spin-polarized r2SCAN+rVV10 on geometries relaxed without spin predicts that a ferroelectric Pca2_1 ZrO2(001) film sandwiched between Ti-terminated TiN(111) electrodes under short-circuit conditions (8 cation planes thick, rock-salt TiN strained to fit the film, abrupt single-domain model, polarization counted from cubic fluorite, with 1/2 H added for each outermost cation at its top interface, polarized toward the top interface) (remark: the same calculation in HSE06 missed its lab check) has an n-type SBH (polarization away from the interface) of 0.87 eV, an electron injection barrier at the electrode to which the polarization points of 0.66 eV, a hole Schottky barrier height with polarization pointing away from the interface of 3.54 eV and a hole Schottky barrier height with polarization pointing toward the interface of 3.76 eV.

HSE06 gives sulfur incorporated on the oxygen sublattice paired with interstitial oxygen in alpha-quartz silicon dioxide (space group P3221, No. 154) (charge -1, spin 1/2, about C1 symmetry, nucleus: O with 2 Si at 1.62 Å, 2.77 Å from the atom with the most spin) (remark: this charge is never the stable one) a ¹⁷O A_iso of -8.60 MHz, an axial component of the ¹⁷O hyperfine tensor, (A∥ − A_iso)/2 of -2.95 MHz, an eQV_zz/h at the ¹⁷O nucleus of -5.89 MHz, an EFG asymmetry parameter η of 0.23, a spin-up minus spin-down electron count in the atom's Voronoi cell of 0.022 electrons and a s-orbital spin population in the atom's PAW sphere of 0.001 electrons.

PBE0-D3(BJ)//ωB97X-D3(BJ) gives the gas-phase reaction of AlH(CH3)2 with (CH3)2NNH2 giving AlH(CH3N(CH3)NH)(CH3) and CH4 a 298 K reaction enthalpy of -107.4 kJ mol⁻¹.

a mean-field microkinetic model on optB88-vdW//rev-vdW-DF2 (worse than guessing on published processes) gives thermal ALD of MoSi2 with MoCl4 precursor followed by SiH4 co-reactant on MoSi2(10-11) (hexagonal phase, Si termination) (doses: 10 Pa for 2 s then 100 Pa for 10 s, with 5 s purges) (remark: this model missed its lab check; some by-products' volatility is assumed; saturation is unsure, as dense layers rebuild the surface; self-limited growth) a net growth per cycle (GPC) of Mo at 200 °C of 2.5 atoms/nm² and a net growth per cycle (GPC) of Si at 200 °C of 4.9 atoms/nm².

r2SCAN+rVV10 gives one H2O molecule in glassy CaMgSi2O6 (static geometry at the minimum-energy site of one simulation cell, centre 1.84 Å from the closest atom of the guest-free glass, closest contact H···O = 1.55 Å) (remark: a learned potential made the glass; bonds of the glass change; for the intact gas, which may also react with the glass) a harmonic vibrational frequency of the guest's 7th highest mode with the glass atoms frozen of 450 cm-1, a harmonic vibrational frequency of the guest's 8th highest mode with the glass atoms frozen of 320 cm-1 and a harmonic vibrational frequency of the guest's 9th highest mode with the glass atoms frozen of 280 cm-1.

r2SCAN+rVV10 gives a C atom (bonded to 3 H and C; one of 6 alike) of intact adsorbed Al(OiPr)3 on (0001)-oriented α-Al2O3 with its surface hydroxylated to 15.3 bridging OH per nm² (adsorbed at an areal density of 0.73/nm²) a bonded C–H distance of 1.09 Å, a length of the C–C bond of 1.52 Å and a vertical distance above the highest heavy atom of the adsorbate-free surface of 3.5 Å.

rev-vdW-DF2 gives SiH2I2 adsorbed on Si-terminated PtSi(011) (axes b < a < c) carrying 15.8 preadsorbed Si per nm² (supercell area of 1.58 nm²) (remark: the search may have missed a lower arrangement of the layer) an I–Si bond length in the adsorbate of 2.46 Å and a Si–H bond length in the adsorbate of 1.49 Å.

TASK on r2SCAN geometries gives heavily carbon-doped BAs (F-43m, 2.3×10²¹ dopant atoms/cm³ on 6.25% of the arsenic sites) (periodic dopants in the neutral charge state, lattice vectors of the r2SCAN-relaxed undoped host, spin-orbit effects omitted) (remark: not checked against measurements) a band velocity renormalization v/v_undoped at the Fermi surface (corrected for Brillouin-zone folding) of 0.98, an unfolded spectral weight at the Fermi level of 95 %, a C-derived fraction of the band at the Fermi level EF of 2.9 % and a fraction of the band on the replaced host atom prior to doping, at the Fermi surface of 3.6 %.